Computed values

Q: What does PBEsol, from the optical spectrum give for InNb3N4 (Pm-3m) (wavelength: 633, thickness: 10)?
A: The Drude plasma energy ħω_p is 7.34 eV.

Task: estimate the r2SCAN, from the optical spectrum result for Rh7Ir2 (P-3m1).
Answer: Drude plasma energy ħω_p 9.27 eV

Task: estimate the r2SCAN, from the optical spectrum result for NaBaNb2O6 (P4/mmm).
Answer: Drude plasma energy ħω_p 3.73 eV

Task: estimate the r2SCAN+rVV10, from the optical spectrum result for CaO2Y2 (I4/mmm).
Answer: Drude plasma energy ħω_p 3.13 eV

Q: What does r2SCAN, from the optical spectrum give for NbO (Pm-3m)?
A: The Drude plasma energy ħω_p is 5.37 eV.

Task: estimate the r2SCAN, from the optical spectrum result for Al3NZr5 (P63/mcm).
Answer: Drude plasma energy ħω_p 2.77 eV

Task: estimate the r2SCAN, from the optical spectrum result for Ge2NbZr2 (P4/mbm).
Answer: Drude plasma energy ħω_p 3.49 eV

Q: What does r2SCAN+rVV10, from the optical spectrum give for Y4C5 (Pbam)?
A: The Drude plasma energy ħω_p is 3.32 eV.

Q: What does r2SCAN, from the optical spectrum give for Ti3P-type SiTa3?
A: The Drude plasma energy ħω_p is 1.69 eV.

Task: estimate the r2SCAN, from the optical spectrum result for ErWC2 (Pnma).
Answer: Drude plasma energy ħω_p 3.34 eV

Task: estimate the r2SCAN, from the optical spectrum result for Al4FeMn (P4/mmm).
Answer: Drude plasma energy ħω_p 2.65 eV

Q: What does PBEsol, from the optical spectrum give for Sc2Sn5 (Pmmn) (wavelength: 633, thickness: 10)?
A: The Drude plasma energy ħω_p is 4.34 eV.

Task: estimate the r2SCAN+rVV10, from the optical spectrum result for GaSe4Ta4Te4 (F-43m).
Answer: Drude plasma energy ħω_p 0.62 eV

Q: What does r2SCAN, from the optical spectrum give for BiO2Sc2 (I4/mmm)?
A: The Drude plasma energy ħω_p is 5.06 eV.

Task: estimate the r2SCAN, from the optical spectrum result for Mn5GeB2 (I4/mcm).
Answer: Drude plasma energy ħω_p 2.51 eV

Task: estimate the r2SCAN, from the optical spectrum result for Co2TaAl (Fm-3m).
Answer: Drude plasma energy ħω_p 3.25 eV

Q: What does r2SCAN+rVV10, from the optical spectrum give for TaMo5 (C2/m)?
A: The Drude plasma energy ħω_p is 7.32 eV.

Task: estimate the r2SCAN, from the optical spectrum result for Au7Cs2Rb (Cmmm).
Answer: Drude plasma energy ħω_p 3.20 eV

Q: What does r2SCAN+rVV10, from the optical spectrum give for O2Ti5 (C2/m)?
A: The Drude plasma energy ħω_p is 2.48 eV.

Task: estimate the r2SCAN, from the optical spectrum result for YHfN (P-6m2).
Answer: Drude plasma energy ħω_p 2.57 eV

Q: What does r2SCAN+rVV10, from the optical spectrum give for BiSbSr (Cmcm)?
A: The Drude plasma energy ħω_p is 4.62 eV.

Q: What does r2SCAN, from the optical spectrum give for CrB-type BV?
A: The Drude plasma energy ħω_p is 4.11 eV.

Q: What does r2SCAN, from the optical spectrum give for C2In2Nb3Ta (P3m1)?
A: The Drude plasma energy ħω_p is 4.27 eV.

Task: estimate the r2SCAN, from the optical spectrum result for rock salt AsIn.
Answer: Drude plasma energy ħω_p 6.75 eV